First-principles data

Fe9Ge (#12), (010)-oriented surface, 4.0 Å thick film by DFT-HSE06 => work function φ 4.46 eV
Sc3Sb2S (#164), (11-20)-oriented surface, 7.8 Å thick film by r2SCAN+SOC => work function φ 3.93 eV
YHfCoAs2 (#186), (11-20)-oriented surface, 8.0 Å thick film by DFT-PBEsol (remark: doubtful) => work function φ 3.85 eV
TiMoN (#129), (100)-oriented surface, 7.6 Å thick film by DFT-PBEsol => work function φ 3.59 eV
CaCu2Si (#194), (10-10)-oriented surface, 7.0 Å thick film by DFT-PBEsol (remark: doubtful) => work function φ 3.48 eV
Sc2Se (#62), (100)-oriented surface, 3.6 Å thick film by DFT-PBEsol => work function φ 3.52 eV
Ti2TaNb3 (#2), (001)-oriented surface, 13.8 Å thick film by r2SCAN+D3(BJ)-ATM => work function φ 4.69 eV
Ag2Al (#8), (010)-oriented surface, 4.4 Å thick film by HISS => work function φ 4.40 eV
EuPdP (#194), (11-20)-oriented surface, 6.2 Å thick film by DFT-r2SCAN => work function φ 3.73 eV
NbPtGe (P-6m2), (11-20) surface, 12.9 Å film by DFT-PBEsol => work function φ 4.76 eV
MoNiB2, (001)-cut slab, thickness: approx. 13 Å, indexing: ordered cell, substitution: Pt for outermost Ni by DFT-HSE06 => work function φ 5.14 eV
SrMgAgAl2 (#44), (010)-oriented surface, 9.0 Å thick film by DFT-r2SCAN => work function φ 3.29 eV